First-principles data

When La8RuRh2 (#12) is calculated with r2SCAN, the mean Bader charge (La) is 0.75 e, the mean Bader charge (Ru) is -2.01 e and the mean Bader charge (Rh) is -1.99 e.

When CsKAu4P2 (I-4m2) is calculated with r²SCAN+rVV10, the mean Bader charge (Cs) is 0.81 e, the mean Bader charge (K) is 0.86 e, the mean Bader charge (Au) is -0.33 e and the mean Bader charge (P) is -0.17 e.

We ran r2SCAN on Hf4VFe5 (P4/mmm) and found that its mean Bader charge (Hf) is 1.27 e, its mean Bader charge (V) is 0.77 e and its mean Bader charge (Fe) is -1.17 e.

When CuAgAl2 (Cmcm) is calculated with r2SCAN, the mean Bader charge (Cu) is -1.44 e, the mean Bader charge (Ag) is -0.61 e and the mean Bader charge (Al) is 1.02 e.